First-principles data

formula; case; functional; remark; result
bare Ge(100), with buckled dimers (p(2×2)); "surface Ge atom (bonded to 3 Ge, and to F of the adsorbate; 0.6 Å below the adsorbate-free surface's top heavy atom) beside reacted XeF2 (split into Xe (with no bond to the surface) and 2 × F (on Ge)), coverage 0.78 per nm²"; PBEsol ΔSCF on r2SCAN+rVV10 geometries; "its lab check passed, but had no case like this; a 3p hole stands in for the 3d one; other products may be lower"; "Ge 3d5/2 binding energy (referenced to the vacuum level of the adsorbate-free surface, calibrated to one measured line) 34.44 eV; Ge 3d5/2 core-level shift with respect to the substrate line 0.62 eV"
clean Si0.5Ge0.5(100)-p(2×2) with buckled dimers; "surface Ge atom (bonded to 3 Si, and to Si of the adsorbate; 0.4 Å below the adsorbate-free surface's top heavy atom) beside reacted SiMe2(NMe2)2 (split into C4H12NSi (on Ge and Si) and C2H6N (on Si)), surface coverage 0.82 nm⁻²"; r2SCAN ΔSCF on r2SCAN+rVV10 geometries; "its lab check passed, but had no case like this; one random arrangement of the alloy; a 3p hole stands in for the 3d one; other products may be lower"; "Ge 3d5/2 binding energy (referenced to the vacuum level of the adsorbate-free surface, calibrated to one measured line) 34.04 eV; Ge 3d5/2 core-level shift with respect to the substrate line 0.12 eV; ΔBE_initial(Ge 3d5/2) vs. substrate peak 0.04 eV; final-state component of the Ge 3d5/2 CLS (referenced to the substrate line) 0.08 eV"